Computed values

With HSE06 (partly with r2SCAN force constants) + T-matrix and Boltzmann transport, we obtain for a calcium-on-silicon substitution in 4H-carborundum (4H structure, k site of the Si sublattice, defect charge +1, 3 unpaired spins, 1E20 defects/cm3, scattering by free electrons and holes omitted, mean over crystal directions) (remark: the same calculation in r2SCAN missed its lab check on dopants that give free carriers; leaves out scattering by the defect's spin or reorientation; from a small supercell, whose images affect the defect strongly) a lattice thermal conductivity at 300 K (with only the defect's mass change) of 406 W/(m K).